Calculated properties

| Formula | Case | Method | Remark | Oxygen-17 quadrupolar coupling C_Q [MHz] |
|---|---|---|---|---|
| low-density a-InGaZnO₄ (ρ = 5.24 g/cm³) | O atom (bonded to 1 In, 1 Ga and 2 Zn at 1.88 to 2.48 Å), no defects, quench #6 | HSE06 on r²SCAN geometries | such values missed their lab check; a learned potential made the glass; the sign means little, as η is near 1 | 3.77 |